Simulation summary

At the r2SCAN+U level, CoAgF4 (space group C2/m) shows a hole mass (along b) of 1.7 m_e and a hole mass (along a) of 23 m_e.